First-principles data

r2SCAN meta-GGA predicts that the Cl–Mg complex (Cl_O–Mg_Al) in α-aluminum oxide (charge 0, atom: Cl with 3 Al at 2.12 to 2.24 Å, 1 Mg at 2.29 Å and 5 O at 2.70 to 2.71 Å, part of the defect) has a QTAIM atomic charge of Cl in the ground state of -0.89 e.
r²SCAN on r²SCAN+rVV10 geometries gives a Cl atom (in BCl; bonded to B) of reacted BCl3 (split into BCl (on Ta) and 2 × Cl (on Ta)) on uncovered (110) face of tantalum (at a coverage of 0.81/nm²) (remark: other products may be lower) an atoms-in-molecules (AIM) charge on Cl in the ground state of -0.73 e, a Bader charge on Cl in the core-hole state, including the charge of the hole of -0.10 e and a Bader electrons gained by the adsorbate upon core-hole creation (overestimates the charge transfer) of 0.84.
r²SCAN on r²SCAN+rVV10 geometries gives a Cl atom (bonded to Si) of intact adsorbed SiCl4 on uncovered (110) face of tungsten (at a coverage of 0.88/nm²) (remark: at best metastable, as a reacted form is lower; a charge-transfer final state, so the main line may lie higher) a Bader charge on Cl in the core-hole state, including the charge of the hole of -0.10 e and a Bader electrons gained by the adsorbate upon core-hole creation (overestimates the charge transfer) of 0.81.
r²SCAN on r²SCAN+rVV10 geometries gives a Cl atom (in Cl3Si; bonded to Si) of the adsorbed product of the step SiCl4 → SiCl3* + Cl* on uncovered (0001) face of ruthenium (at a coverage of 0.99/nm²) (remark: the product may have lower forms) an atoms-in-molecules (AIM) charge on Cl in the ground state of -0.74 e, a Bader charge on Cl in the core-hole state, including the charge of the hole of -0.05 e and a Bader electrons gained by the adsorbate upon core-hole creation (overestimates the charge transfer) of 0.72.
r²SCAN on r²SCAN+rVV10 geometries predicts that a Cl atom (bonded to Ga of the surface; accepting an H bond from N) of reacted SiMe3Cl (split into C3H9FSi (with F from the slab, with no bond to the surface) and Cl (on Ga)) on GaN(10-10), with one F on each top Ga and one H on each top N (coverage 1.01 per nm²) (remark: other products may be lower) has an atoms-in-molecules (AIM) charge on Cl in the ground state of -0.59 e, a Bader charge on Cl in the core-hole state, including the charge of the hole of 0.10 e and a Bader electrons gained by the adsorbate upon core-hole creation (overestimates the charge transfer) of 0.27.
r²SCAN on r²SCAN+rVV10 geometries predicts that a Cl atom (in Cl2Mo; bonded to Mo; Cl-Mo 2.27 Å) of the adsorbed product of the step O-H* + (O)2MoCl3* → (O)3MoCl2* + HCl (earlier: MoCl5 binds at O-H and loses Cl as HCl, then the grafted group loses Cl as HCl to another O-H) on amorphous SiO₂ with 4.1 OH groups/nm² (at a coverage of 0.69/nm²) (remark: one small patch, and a learned potential made the glass; the surface is metastable, as it has a lower form; the product may have lower forms) has an atoms-in-molecules (AIM) charge on Cl in the ground state of -0.46 e, a Bader charge on Cl in the core-hole state, including the charge of the hole of 0.12 e and a Bader electrons gained by the adsorbate upon core-hole creation (overestimates the charge transfer) of 0.35.
r²SCAN on r²SCAN+rVV10 geometries predicts that a Cl atom (in Cl5Si2; bonded to Si; one of 5 alike) of the adsorbed product of the step O-H* + Si2Cl6 → O-Si(SiCl3)Cl2* + HCl (SiCl3 = trichlorosilyl) on hydroxylated rutile-phase SnO₂(110) with 4.7 on-top OH and 4.7 bridging OH per square nanometre (at a coverage of 0.78/nm²) (remark: the product may have lower forms) has an atoms-in-molecules (AIM) charge on Cl in the ground state of -0.73 e, a Bader charge on Cl in the core-hole state, including the charge of the hole of 0.02 e, a Bader electrons gained by the adsorbate upon core-hole creation (overestimates the charge transfer) of 0.07 and an initial-state ΔBE(Cl 2p3/2) range across like atoms (max − min) of 0.29 eV.
r²SCAN on r²SCAN+rVV10 geometries gives a Cl atom (bonded to W) of intact adsorbed WOCl4 on bare TiN(100) (coverage 0.86 per nm²) an atoms-in-molecules (AIM) charge on Cl in the ground state of -0.56 e.
r2SCAN meta-GGA predicts that an excess chlorine atom in a-W₂C (in one cell, at the highest saddle of the easiest endless path, with nearby atoms W 2.28, W 2.35, W 2.35, W 2.40, C 2.41, C 2.48, W 2.88 Å away) (remark: a learned potential made the glass) has a Cl net atomic charge (Bader partitioning) of -0.73 e, a rough estimate of the partial volume of chlorine of 20.5 Å^3 and a maximum atomic displacement in the host (occurring for W) of 0.82 angstrom.
r²SCAN on r²SCAN+rVV10 geometries gives a Cl atom (in ClF, which has no bond to the surface; bonded to F) of reacted ClF3 (split into ClF (with no bond to the surface) and 2 × F (on Ge)) on Ge(100)-(2×1) with one OH and one H coadsorbed on each dimer in a non-alternating arrangement along the row (at a coverage of 0.78/nm²) (remark: other products may be lower; less sure, as electrons probably drifted into a level that the hole pulls down; a charge-transfer final state, so the main line may lie higher) a Bader charge on Cl in the core-hole state, including the charge of the hole of 0.52 e and a Bader electrons gained by the adsorbate upon core-hole creation (overestimates the charge transfer) of 0.73.
r²SCAN on r²SCAN+rVV10 geometries gives a Cl atom (bonded to Si, and to Hf of the surface) of intact adsorbed SiCl2 on OH-terminated m-HfO₂(1̄11) (terminal OH: 2.3 nm⁻², bridging OH: 2.3 nm⁻²) (at a coverage of 0.76/nm²) (remark: at best metastable, as a reacted form is lower) an atoms-in-molecules (AIM) charge on Cl in the ground state of -0.70 e, a Bader charge on Cl in the core-hole state, including the charge of the hole of 0.00 e and a Bader electrons gained by the adsorbate upon core-hole creation (overestimates the charge transfer) of 0.18.
r²SCAN on r²SCAN+rVV10 geometries predicts that a Cl atom (bonded to 3 Ni of the surface) of the adsorbed product of the step MoO2Cl2 → MoO2Cl* + Cl* on uncovered (111) face of nickel (at a coverage of 1.20/nm²) (remark: the product may have lower forms) has an atoms-in-molecules (AIM) charge on Cl in the ground state of -0.49 e, a Bader charge on Cl in the core-hole state, including the charge of the hole of -0.03 e and a Bader electrons gained by the adsorbate upon core-hole creation (overestimates the charge transfer) of 0.61.
r2SCAN meta-GGA predicts that an extra Cl atom in amorphous Ru37Ta37N26 (in one cell, at the highest saddle of the easiest endless path, with nearby atoms Ru 2.23, Ru 2.26, Ta 2.37, Ta 2.40, Ru 2.48, Ta 2.90 Å away) (remark: a learned potential made the glass) has a Cl net atomic charge (Bader partitioning) of -0.74 e, a rough estimate of the partial volume of chlorine of 19.7 Å^3 and a maximum atomic displacement in the host (occurring for Ta) of 0.99 angstrom.
r²SCAN on r²SCAN+rVV10 geometries predicts that a Cl atom (in AlCl; bonded to Al) of the adsorbed product of the step O-H* + O-AlMeCl* → (O)2AlCl* + CH4 (earlier: AlMe2Cl monomer binds at O-H and loses Me as CH4) on hydroxylated hexagonal La₂O₃(0001) with a surface OH concentration of 10.0 × 10¹⁴ cm⁻² (at a coverage of 0.83/nm²) (remark: one of several forms of this termination; the surface is metastable, as it has a lower form; the product may have lower forms; a little less sure, as it converged slowly) has a Bader charge on Cl in the core-hole state, including the charge of the hole of 0.01 e and a Bader electrons gained by the adsorbate upon core-hole creation (overestimates the charge transfer) of 0.15.
r²SCAN on r²SCAN+rVV10 geometries predicts that a Cl atom (bonded to 3 Zn of the surface) of reacted SiMe3Cl (split into C3H9FSi (with F from the slab, with no bond to the surface) and Cl (on Zn)) on fluorinated wurtzite ZnO(0001), with 5.6 bridging F per nm² (at a coverage of 0.92/nm²) (remark: the slab has an unscreened polarization field; other products may be lower) has an atoms-in-molecules (AIM) charge on Cl in the ground state of -0.64 e, a Bader charge on Cl in the core-hole state, including the charge of the hole of 0.02 e and a Bader electrons gained by the adsorbate upon core-hole creation (overestimates the charge transfer) of 0.30.
r²SCAN on r²SCAN+rVV10 geometries predicts that a Cl atom (bonded to Ti, and to Zr of the surface; one of 3 alike) of intact adsorbed TiCl4 on bare m-ZrO₂(1̄11) surface (at a coverage of 0.75/nm²) has an atoms-in-molecules (AIM) charge on Cl in the ground state of -0.62 e, a Bader charge on Cl in the core-hole state, including the charge of the hole of 0.04 e, a Bader electrons gained by the adsorbate upon core-hole creation (overestimates the charge transfer) of 0.20 and an initial-state ΔBE(Cl 2p3/2) range across like atoms (max − min) of 0.26 eV.
r2SCAN meta-GGA predicts that the Cl–Ta complex (Cl_S–Ta_Mo) in 2H-molybdenum disulphide (2H polytype, at the measured lattice, charge 0, atom: Cl with 2 Mo at 2.47 Å, 1 Ta at 2.50 Å and 5 S at 3.17 to 3.19 Å, part of the defect) has a QTAIM atomic charge of Cl in the ground state of -0.54 e.